Calculated properties

Q: What does DFT (r2SCAN) give for HfSc4N5 in Immm, orthorhombic?
A: The average Bader volume per Sc atom is 8.7 Å^3, the average Bader volume per Hf atom is 10.7 Å^3 and the average Bader volume per N atom is 13.7 Å^3.

Task: estimate the DFT (r2SCAN) result for Au3CuMg in C2/c, monoclinic.
Answer: average Bader volume per Mg atom 5.3 Å^3, average Bader volume per Cu atom 12.5 Å^3 and average Bader volume per Au atom 21.0 Å^3

Q: What does DFT (r2SCAN) give for SnAu3Ba6 in P21/m, monoclinic?
A: The average Bader volume per Ba atom is 36.0 Å^3, the average Bader volume per Au atom is 50.7 Å^3 and the average Bader volume per Sn atom is 60.4 Å^3.

Task: estimate the DFT (r2SCAN) result for Ir3W in Pmmn, orthorhombic.
Answer: average Bader volume per W atom 12.0 Å^3 and average Bader volume per Ir atom 15.3 Å^3

Task: estimate the DFT (r2SCAN) result for GaPt2MgCa in I-4m2, tetragonal.
Answer: average Bader volume per Ca atom 13.7 Å^3, average Bader volume per Mg atom 5.7 Å^3, average Bader volume per Pt atom 30.4 Å^3 and average Bader volume per Ga atom 16.9 Å^3

Q: What does DFT (r2SCAN) give for InZnNb2 in I4/mmm, tetragonal?
A: The average Bader volume per Nb atom is 17.1 Å^3, the average Bader volume per Zn atom is 16.1 Å^3 and the average Bader volume per In atom is 20.3 Å^3.

Q: What does DFT (r2SCAN) give for Rh6Sr2As5 in I4/mmm, tetragonal?
A: The average Bader volume per Sr atom is 19.0 Å^3, the average Bader volume per Rh atom is 17.7 Å^3 and the average Bader volume per As atom is 20.2 Å^3.

Task: estimate the r²SCAN+rVV10 result for PbSrRb2Cl6 in P21/c, monoclinic.
Answer: average Bader volume per Rb atom 28.7 Å^3, average Bader volume per Sr atom 18.5 Å^3, average Bader volume per Pb atom 23.8 Å^3 and average Bader volume per Cl atom 36.9 Å^3

Q: What does r²SCAN+rVV10 give for ZrAs2Se in P4mm, tetragonal?
A: The average Bader volume per Zr atom is 14.5 Å^3, the average Bader volume per As atom is 22.4 Å^3 and the average Bader volume per Se atom is 31.4 Å^3.

Q: What does DFT (r2SCAN) give for CeHS in P63/mmc, hexagonal?
A: The average Bader volume per Ce atom is 19.0 Å^3, the average Bader volume per H atom is 7.7 Å^3 and the average Bader volume per S atom is 25.5 Å^3.

Task: estimate the DFT (r2SCAN) result for In8PdY2 in P4/mmm, tetragonal.
Answer: average Bader volume per Y atom 17.2 Å^3, average Bader volume per Pd atom 21.3 Å^3 and average Bader volume per In atom 25.7 Å^3

Task: estimate the DFT (r2SCAN) result for AgK2S8O26 in P-1, triclinic.
Answer: average Bader volume per K atom 20.2 Å^3, average Bader volume per Ag atom 18.6 Å^3, average Bader volume per S atom 4.1 Å^3 and average Bader volume per O atom 16.8 Å^3

Task: estimate the DFT (r2SCAN) result for Au4Pt2La3 in C2/m, monoclinic.
Answer: average Bader volume per La atom 21.0 Å^3, average Bader volume per Pt atom 25.5 Å^3 and average Bader volume per Au atom 24.9 Å^3

Task: estimate the DFT (r2SCAN) result for B3 beryllium selenide.
Answer: average Bader volume per Be atom 2.3 Å^3 and average Bader volume per Se atom 32.1 Å^3

Task: estimate the DFT (r2SCAN) result for TmNa3Si2O7 in P63, hexagonal.
Answer: average Bader volume per Na atom 9.1 Å^3, average Bader volume per Tm atom 12.5 Å^3, average Bader volume per Si atom 2.8 Å^3 and average Bader volume per O atom 17.7 Å^3

Task: estimate the DFT (r2SCAN) result for Cu3Ni in Pmmm, orthorhombic.
Answer: average Bader volume per Ni atom 11.3 Å^3 and average Bader volume per Cu atom 11.1 Å^3